formula, space group, system, functional, result, measured
MoKCsOF5, #44, +2% biaxial strain parallel to (010), GGA-PBEsol, net spin moment 0.11 μB per atom, -
In2PdNi, #25, -, GGA-PBEsol, calculated E_gap 0.00 eV, -
chalcopyrite copper gallium ditelluride, #122, [100] axis strained uniaxially by +3%, r²SCAN, calculated smallest direct gap 0.652 eV, "unstrained CuGaTe2 (chalcopyrite, I-42d): band gap = 1.18 eV"
PrMo2Si2C, P4/mmm, -0.75% biaxial strain in the (001) plane, GGA-PBEsol, "near-Fermi-level density of states (DOS, window half-width ≈ 0.2 eV) 0.507 states/eV per atom; E(ε) − E(0) 2.578 meV/atom; average in-plane normal stress (+ tensile, − compressive) -3.472 GPa", -